the gas-phase dissociation InMe(OAc)⁻ → In(OAc) + CH3⁻
functional: ωB97M-V//ωB97X-D3(BJ)
remark: not checked against measurements
ΔE of dissociation at 0 K: 2.49 eV

bare Ru(0001), N atom (bonded to H, C and N, and to Ru of the surface) of intact adsorbed benzotriazole, coverage 0.99 per nm²
functional: PBEsol ΔSCF on r2SCAN+rVV10 geometries
remark: its lab check passed, but had no case like this
binding energy E<sub>b</sub> of the nitrogen 1s level with respect to the Fermi energy after calibration to one experimental line: 400.51 eV

H_i defect in amorphous In-Zn oxide, cation ratio In:Zn = 2:1, number of atoms: 168, sample index: 6
functional: HSE06 (relaxed in HSE06) + transition-state theory with r2SCAN prefactors
remark: a learned potential made the glass; the activation energy is too high, to judge by measurements; the highest saddle's energy is only estimated
log10 of the defect diffusion coefficient in cm²/s for charge state +1 at 100 °C: -15.3
log10 of the defect diffusion coefficient in cm²/s for charge state +1 at 200 °C: -12.5
log10 of the defect diffusion coefficient in cm²/s for charge state +1 at 300 °C: -10.7
log10 of the defect diffusion coefficient in cm²/s for charge state +1 at 400 °C: -9.4

amorphous InZnO_x (In/Zn = 1/5), In atom (bonded to 5 O; 3.81 Å from the defect) at an O vacancy holding two H (charge 0; as two H on metals; the missing O was bonded to 3 In; nearest metals In at 2.0 Å, In at 2.3 Å, In at 2.8 Å, Zn at 3.5 Å and Zn at 3.6 Å)
functional: HSE06 on r2SCAN geometries
remark: such values missed their lab check, which had only other elements; a learned potential made the glass
¹¹⁵In quadrupole coupling C_Q (eQV_zz/h): -128 MHz

aqueous half-reaction [Ru(NH2OH)(H2O)5]³⁺ + e⁻ ⇌ [Ru(NH2OH)(H2O)5]²⁺, ligand, in any protonation state: hydroxylamine
functional: PBE0-D3(BJ)/SMD//B3LYP-D4 with 12 explicit outer waters
remark: the method's mean absolute error on like measurements is 0.19 V
standard-state reduction potential referenced to SHE: 0.26 V

gaseous bis(tert-butylamino)silane (SiH2(NHtBu)2), N atom (bonded to H, C and Si; one of 2 alike), molecule in isolation
functional: r2SCAN+rVV10
N–H bond length: 1.01 Å
N–C bond length: 1.47 Å
N–Si bond length: 1.71 Å

low-density amorphous InGaZnO<sub>4</sub> (5.53 g/cm³), O atom (neighbours Ga at 1.83 Å (which has 4 O), Zn at 1.91 Å (4 O), Zn at 1.97 Å (4 O); 2.53 Å from the defect) at an O vacancy (charge 0; the missing O was bonded to 2 In and 2 Zn; nearest metals In at 1.6 Å, In at 1.9 Å, Zn at 2.4 Å, Zn at 3.1 Å and Ga at 3.6 Å)
functional: r2SCAN meta-GGA
remark: not checked against measurements; a learned potential made the glass; with the core hole its sign may differ
initial-state O 1s core-level binding energy shift relative to the O average in the defect-free film: 0.10 eV
O 1s binding energy shift in the initial-state approximation, relative to the same atom without the defect: 0.45 eV

gas-phase dissociative ionization e⁻ + Al(OMe)2 → Al(OMe) + OCH3⁺ (rearranged) + 2 e⁻
functional: r2SCAN-D4//ωB97X-D3(BJ)
remark: not checked against measurements
thermochemical threshold at 0 K: 10.23 eV

oxidation of GeH(GeH<sub>3</sub>)(SiH<sub>3</sub>)–SiH<sub>3</sub> (SiGe model cluster) at the Ge–Si bond by CH3COOOH(aq), concerted oxidation with 3 additional explicit waters, etchant concentration 1 mol L⁻¹
functional: ωB97M-V/C-PCM//B3LYP-D4
remark: this method missed its lab check; ωB97M-V's barriers for Ge and SiGe are far above those from measured etch rates
activation free energy at 25 °C (largest rise from the reactants or any earlier minimum): 130.6 kJ/mol
log10 of the reaction rate per bond in 1/s from the Eyring equation at 25 °C with 1 M etchant: -10.1

GaAs, V<sub>Ga</sub>-O<sub>As</sub> pair, ground-state structure at each charge state q
functional: r2SCAN meta-GGA
transition level ε(2-/1-) measured from the VBM: 0.33 eV
pressure coefficient of the (-1/-2) charge transition level with respect to the valence band edge: -3 meV/GPa
∂(E<sub>CBM</sub> − ε(-1/-2))/∂P: 114 meV/GPa

interstitial H near the interface of Al2O3 on GaN(0001), 5.1 Å into the GaN from interface 2, the N face, (000-1), of GaN against Al2O3, bonded to 1 N at charge +1, bonded to 3 Ga at charge -1
functional: HSE06 hybrid DFT
remark: one site in one model
net spin magnetic moment in charge state +1: 0.00 Bohr magnetons
shortest bond length of the H atom, to N, charge state +1: 1.005 Å
IAO partial charge on H (charge state +1): 0.24 e

aqueous cleavage of the Si-N bond of Si(OH)3-NHSiH3 (a cluster model of silicon nitride) by acetic acid, 3 added explicit waters, c(etchant) = 1 mol/L, along the associative path
functional: PBE0-D3(BJ)/SMD//B3LYP-D4
remark: this method missed its lab check
G<sub>rel</sub> of the reactant complex (RC) at 25 °C, with the infinitely separated reactants set to zero: 13.3 kJ/mol
activation free energy from the separated reactants to the first transition state (Si–O bond formation) at 25 °C: 46.3 kJ/mol
free energy of the adduct intermediate relative to the isolated reactants at 25 °C: 20.5 kJ/mol
Gibbs free energy change ΔG on going from the separated reactants to the second TS (Si–N scission) at 25 °C: 40.0 kJ/mol
Gibbs free energy change from the separated reactants to the product complex at 25 °C: 0.7 kJ/mol

SiHCl<sub>3</sub> on NH-terminated TiN(111), with 1 ML NH in the next-layer N sites, coverage 1.08 × 10¹⁴ cm⁻², molecular state
functional: vdW-DF2
remark: not checked against measurements; an idealized termination
binding energy to the surface (negative if bound): -0.38 eV

hydroxylated α-cristobalite SiO<sub>2</sub>(101) surface with a single-silanol density of 4.9 OH/nm², etch step (*NH)3SiF + HF(g) → (*NH)2SiF2 + *NH2 (HF breaking the Si-N back bond; NH in place of three of the site's O neighbours), 1.63 nm² surface cell
functional: transition-state theory on HSE06-D3(BJ)//r2SCAN+rVV10
remark: r2SCAN+rVV10 missed its lab check on barriers
log10 r (r in s⁻¹ per free site) from the gas phase at 1 Torr, 25 °C: -6.7
log10 r (r in s⁻¹ per free site) from the gas phase at 1 Torr, 250 °C: -2.9
log10 r (r in s⁻¹ per free site) from the gas phase at 1 Torr, 600 °C: -0.9
base-10 logarithm of the forward rate constant in s⁻¹ at 25 °C, with the adsorbed state as the initial state: -6.7
base-10 logarithm of the forward rate constant in s⁻¹ at 250 °C, with the adsorbed state as the initial state: 1.3
base-10 logarithm of the forward rate constant in s⁻¹ at 600 °C, with the adsorbed state as the initial state: 5.5

otherwise H-terminated GaN(0001) with one Sc atom substituted at the nearest equivalent top-layer site not bonded to the reaction site, reaction NH3(g) + CH3* → NH2* + CH4(g) (exchange with a surface group; the molecule's H atom bonds to the surface group's C atom, and the rest of the molecule stays on the surface) at a surface Ga atom, H-covered to 0.75 monolayer, next to an H-covered Ga, 1.05 nm² periodic surface cell
functional: RPBE//r2SCAN+rVV10
remark: not checked against measurements; the surface rearranged as it relaxed
precursor-state adsorption energy before reaction (negative = bound): -0.30 eV
overall reaction energy, from separated reactants to separated products: 0.31 eV
reaction energy from separated reactants to adsorbed products, before desorption: 0.98 eV

the reaction Ir(EtCp)* → Ir(cyclo[C(CHCH3)CHCHCHCH])* + H* on Ir(211)
functional: rev-vdW-DF2
remark: this method missed its lab check
activation barrier relative to the adsorbed reactant: 0.54 eV

Cu (#225), suspended (111)-oriented film, 0.41 nm in thickness,, [10-1] transport, 2 ML slab, 300 K
functional: PBEsol on rescaled r2SCAN geometries
remark: not checked against measurements
ballistic conductance per unit width for a Fermi level shift of -0.2 eV: 6.18 G₀/nm
ballistic conductance per unit width for a Fermi level shift of -0.1 eV: 6.83 G₀/nm
ballistic conductance per unit width for a Fermi level shift of +0.1 eV: 7.24 G₀/nm
ballistic conductance per unit width for a Fermi level shift of +0.2 eV: 7.48 G₀/nm

Zn_Al substitution at the Σ5 (210)[001] STGB in Cu3Au-type Al<sub>3</sub>Sc, 0.89 solute atoms/nm²
functional: PBEsol + Landauer transport
remark: the same calculation in r2SCAN missed its lab check on pure metals' clean boundaries; may not be converged
solute-induced increase in specific grain boundary resistance: 0.12 fΩ m²
specific resistance (resistance × area): 1.60 fΩ m²
mean electron reflection probability: 48.0 %
conductance per area from the Landauer formula: 0.3008 ×10¹⁵ S/m²

the gas-phase reaction [BH2(NH2)]2 → 2 BH2(NH2)
functional: a collision-limit estimate on r2SCAN-D4//PBE0-D3(BJ)
remark: not checked against measurements; at the collision or kT/h limit
maximum possible log10 k∞ at 400 °C, k∞ in s⁻¹: 13.1

vapor-phase conversion of Ru(CO)<sub>3</sub> into RuH(SiH<sub>3</sub>)(CO)<sub>3</sub> via SiH<sub>4</sub> oxidative addition
functional: ωB97X-D3(BJ)
ΔS<sub>rxn</sub> at 298 K and 1 bar: -147.2 J/(mol K)
ΔZPE of reaction: 7.3 kJ/mol

CH<sub>2</sub>CHCH adsorbate on the Al/Rh-terminated RhAl(110) facet
functional: rev-vdW-DF2
nearest surface Rh distance from adsorbate C: 2.10 Å
nearest surface Al distance from adsorbate C: 2.19 Å
longest carbon-hydrogen bond length in the adsorbate: 1.11 Å
longest C-C bond length in the adsorbate: 1.47 Å

tetragonal (P42/nmc) ZrO2 with Ge on 6.25% of the cation sites, with the dopants filling adjacent cation planes in turn, normal to the polar phase's b axis, stress-free, Zr30Ge2O64 cell
functional: DFT-LDA
remark: not checked against measurements
theoretical band gap E<sub>g</sub> (counting any defect levels): 4.13 eV

gaseous MoH2Cl3, name: trichlorodihydridomolybdenum
functional: ωB97M-V//ωB97X-D3(BJ)
remark: not checked against measurements
IP_vert: 9.14 eV
adiabatic ionisation potential (AIP) for forming the rearranged cation: 8.44 eV
adiabatic electron affinity (EA_a): 2.70 eV
anion vertical detachment energy: 3.43 eV

gas-phase reaction [Zn(OH)2]2 → 2 Zn(OH)2
functional: a collision-limit estimate on PBE0-D3(BJ)
remark: not checked against measurements
maximum possible log10 k∞ at 200 °C, k∞ in s⁻¹: 2.2
maximum possible log10 k∞ at 300 °C, k∞ in s⁻¹: 5.0
maximum possible log10 k∞ at 400 °C, k∞ in s⁻¹: 6.9